{"compound": "ZnBeS2", "space_group": "Pmn21", "system": "holes", "method": "r2SCAN + spin-orbit coupling", "Seebeck coefficient at 600 K and a carrier concentration of 1e+18 cm⁻³ [μV K⁻¹]": 614, "Seebeck coefficient at 600 K and a carrier concentration of 1e+19 cm⁻³ [μV K⁻¹]": 416, "Seebeck coefficient at 600 K and a carrier concentration of 1e+20 cm⁻³ [μV K⁻¹]": 220, "Seebeck coefficient at 600 K and a carrier concentration of 1e+21 cm⁻³ [μV K⁻¹]": 80}
{"compound": "Sr3ZnPtO6", "space_group": "R-3c", "system": "free holes", "method": "HSE06 + spin-orbit coupling", "Seebeck coefficient at 600 K and a carrier concentration of 1e+18 cm⁻³ [μV K⁻¹]": 765, "Seebeck coefficient at 600 K and a carrier concentration of 1e+19 cm⁻³ [μV K⁻¹]": 566, "Seebeck coefficient at 600 K and a carrier concentration of 1e+20 cm⁻³ [μV K⁻¹]": 368, "Seebeck coefficient at 600 K and a carrier concentration of 1e+21 cm⁻³ [μV K⁻¹]": 164}